Calculated properties

rhombohedral HgGa2SnCl8 (R-3m, no. 166) by r2SCAN+rVV10 → average Bader charge of Hg 0.05 e, average Bader charge of Ga 1.65 e, average Bader charge of Sn 1.39 e, average Bader charge of Cl -0.59 e
monoclinic SrPdSi (P2_1/c, no. 14) by r2SCAN → average Bader charge of Sr 1.39 e, average Bader charge of Pd -1.18 e, average Bader charge of Si -0.21 e
monoclinic La4AuAsSe2 (P2/m, no. 10) by r2SCAN+rVV10 → average Bader charge of La 1.59 e, average Bader charge of Au -1.66 e, average Bader charge of As -1.80 e, average Bader charge of Se -1.45 e
triclinic C14H10ClN3S (P-1, no. 2) by r2SCAN+rVV10 → average Bader charge of C 0.14 e, average Bader charge of H 0.12 e, average Bader charge of N -0.97 e, average Bader charge of S -0.02 e, average Bader charge of Cl -0.24 e
tetragonal Cu3CrSe4 (I-42m, no. 121) by r2SCAN → average Bader charge of Cu 0.49 e, average Bader charge of Cr 1.19 e, average Bader charge of Se -0.67 e
rhombohedral Sr2Ni2Zn (R-3m, no. 166) by r2SCAN+rVV10 → average Bader charge of Sr 0.86 e, average Bader charge of Ni -0.74 e, average Bader charge of Zn -0.22 e
SrHgO2 (R-3m) by r2SCAN → average Bader charge of Sr 1.63 e, average Bader charge of Hg 0.77 e, average Bader charge of O -1.20 e
TaAg2Au8 (Immm) by r2SCAN → average Bader charge of Ta 1.71 e, average Bader charge of Ag 0.25 e, average Bader charge of Au -0.28 e
tetragonal Ba2Au4AlSn3 (P-4m2, no. 115) by r2SCAN → average Bader charge of Ba 1.30 e, average Bader charge of Au -1.20 e, average Bader charge of Al 1.22 e, average Bader charge of Sn 0.32 e
monoclinic C10H20N2O6 (P2_1/c, no. 14) by r2SCAN+rVV10 → average Bader charge of C 0.67 e, average Bader charge of H 0.15 e, average Bader charge of O -1.22 e, average Bader charge of N -1.15 e
orthorhombic Ag5Zn2Sn (Immm, no. 71) by r2SCAN → average Bader charge of Ag -0.11 e, average Bader charge of Zn 0.25 e, average Bader charge of Sn 0.06 e
orthorhombic Zr2O (Pnnm, no. 58) by r2SCAN → average Bader charge of Zr 0.74 e, average Bader charge of O -1.48 e
cubic HoNi4Au (F-43m, no. 216) by r2SCAN → average Bader charge of Ho 1.59 e, average Bader charge of Ni -0.22 e, average Bader charge of Au -0.70 e
monoclinic K2ScPaSe4 (P2/m, no. 10) by r2SCAN+rVV10 → average Bader charge of K 0.78 e, average Bader charge of Sc 1.74 e, average Bader charge of Pa 1.94 e, average Bader charge of Se -1.31 e
monoclinic Sr4Au5Ge2 (P2/m, no. 10) by r2SCAN → average Bader charge of Sr 1.42 e, average Bader charge of Au -0.90 e, average Bader charge of Ge -0.58 e
GaRh3O6 (P2/m) by r2SCAN → average Bader charge of Ga 1.92 e, average Bader charge of Rh 1.36 e, average Bader charge of O -1.00 e
tetragonal Y2AuZn (P4/mmm, no. 123) by r2SCAN → average Bader charge of Y 1.61 e, average Bader charge of Au -1.84 e, average Bader charge of Zn -1.38 e
tetragonal GaSnSe2 (I4/mcm, no. 140) by r2SCAN+rVV10 → average Bader charge of Ga 1.03 e, average Bader charge of Sn 0.56 e, average Bader charge of Se -0.79 e
triclinic C18H18N4O4 (P-1, no. 2) by r2SCAN+rVV10 → average Bader charge of C 0.15 e, average Bader charge of H 0.06 e, average Bader charge of O -0.50 e, average Bader charge of N -0.44 e
tetragonal CaLa2ThN4 (I4/mmm, no. 139) by r2SCAN → average Bader charge of Ca 1.46 e, average Bader charge of La 1.82 e, average Bader charge of Th 2.32 e, average Bader charge of N -1.86 e
monoclinic Sr3CaNi (P2_1/m, no. 11) by r2SCAN → average Bader charge of Sr 0.74 e, average Bader charge of Ca -0.80 e, average Bader charge of Ni -1.42 e
orthorhombic USe2Cl (Cmcm, no. 63) by r2SCAN+rVV10 → average Bader charge of U 2.04 e, average Bader charge of Se -0.72 e, average Bader charge of Cl -0.61 e
tetragonal Ti2NbPd (P4/mmm, no. 123) by r2SCAN → average Bader charge of Ti 1.07 e, average Bader charge of Nb -0.46 e, average Bader charge of Pd -1.68 e
monoclinic Hf2V4Si3C3 (C2/c, no. 15) by r2SCAN → average Bader charge of Hf 1.70 e, average Bader charge of V 1.22 e, average Bader charge of Si -0.91 e, average Bader charge of C -1.85 e
monoclinic CsLiOsH6 (Cm, no. 8) by r2SCAN → average Bader charge of Cs 0.82 e, average Bader charge of Li 0.88 e, average Bader charge of Os 0.51 e, average Bader charge of H -0.37 e
Li2Cr3WO8 (Cc) by r2SCAN+U → average Bader charge of Li 0.89 e, average Bader charge of Cr 1.85 e, average Bader charge of W 2.90 e, average Bader charge of O -1.28 e
Rb3KAg2As2 (Pm) by r2SCAN+rVV10 → average Bader charge of Rb 0.72 e, average Bader charge of K 0.75 e, average Bader charge of Ag -0.25 e, average Bader charge of As -1.21 e
orthorhombic LaPd5Sn2 (Immm, no. 71) by r2SCAN → average Bader charge of La 1.63 e, average Bader charge of Pd -0.51 e, average Bader charge of Sn 0.47 e
tetragonal RuBi4 (P4/nbm, no. 125) by r2SCAN+rVV10 → average Bader charge of Ru -0.51 e, average Bader charge of Bi 0.13 e
monoclinic SrTiGe2O7 (C2, no. 5) by r2SCAN → average Bader charge of Sr 1.65 e, average Bader charge of Ti 2.41 e, average Bader charge of Ge 2.48 e, average Bader charge of O -1.29 e
rhombohedral Cs2CoU3O12 (R-3m, no. 166) by r2SCAN+U → average Bader charge of Cs 0.91 e, average Bader charge of Co 1.77 e, average Bader charge of U 3.05 e, average Bader charge of O -1.06 e
delafossite AuAlO2 (R-3m, no. 166) by r2SCAN → average Bader charge of Au 0.44 e, average Bader charge of Al 2.58 e, average Bader charge of O -1.51 e